DFT results

| Compound | Space group | Method | Remark | Result |
|---|---|---|---|---|
| Al2BeS4(103) surface | I-42m | r2SCAN | - | surface energy γ 0.6 J/m² |
| AlPO4 | P21 | DD-r²SCANH | - | DD-r²SCANH direct–fundamental gap difference E_g,dir − E_g 0.01 eV |
| MnMoAs2(10-1) surface | P21/m | r2SCAN | - | vacuum work function 4.8 eV |
| Mo2Ca2SrBa3O12(101) surface | P-4m2 | r2SCAN | perhaps lowered by a distortion | surface energy γ 1.1 J/m² |